DFT results

PdCuZnAl (P4mm, no. 99), (110) surface, film thickness 10.7 Å | DFT-r2SCAN | work function Φ 4.73 eV
WMo (Fd-3m, no. 227) | TM (remark: doubtful) | density of states within about 0.2 eV of the Fermi energy 0.492 states/eV per atom | Fermi velocity averaged over the Fermi surface 5.288 10⁵ m/s
ZrNi2Si2 (I4/mmm) | vdW-DF | density of states within about 0.4 eV of the Fermi energy 0.613 states/eV per atom
PdAuAl4, slab cut parallel to the (101) plane, roughly 14 Å in thickness, corresponding to a {111} face of the cubic parent | HISS | work function Φ 4.39 eV